crystal, symmetry, functional, nearest neighbours (Si–Si) [Å], nearest neighbours (Zn–Si) [Å], nearest neighbours (Sr–Si) [Å], nearest neighbours (Ba–Zn) [Å]
Ba2Sr2Zn3Si5, P-6m2, DFT (r2SCAN), 2.46, 2.46, 3.33, 3.50